formula & system & theory & remark & ¹⁷O NMR quadrupolar coupling parameter C_Q [MHz] \\
\hline
low-density amorphous InGaZnO$_{4}$ (4.75 g/cm³) & O atom (bonded to 1 In, 1 Ga and 1 Zn at 1.84 to 2.14 Å), quenched sample no. 1, free of defects & LAK on r2SCAN geometries & such values missed their lab check; a learned potential made the glass & 3.92 \\